Computed values

According to r2SCAN with spin-orbit coupling, Ti₂BiRbO₆ [Amm2, #38] has a r²SCAN spin-splitting energy ΔE at the VBM of 0.000 meV, a r2SCAN-calculated Rashba SOC parameter α of the VB edge of 0.01 eV Å, a CBM spin splitting (r2SCAN) of 0.000 meV, an α_R (CBM, r2SCAN) of 0.01 eV Å and a r2SCAN VBM valley splitting of 0.000 meV.